Computed values

According to r2SCAN+rVV10, the perovskite compound PbTiO3 ((110) epilayer, in-plane strain ε∥ = -2%, space group Pm) (remark: not checked against measurements) has an average distance from Pb to its bonded neighbors of 2.668 Å, a shortest Pb–X bond (X = any bonded atom) of 2.486 Å, a Pb-site ECoN of 9.1, a maximum deviation of lead from its ideal crystallographic position of 0.40 Å, an average distance from Ti to its bonded neighbors of 1.926 Å and a shortest Ti–X bond (X = any bonded atom) of 1.789 Å.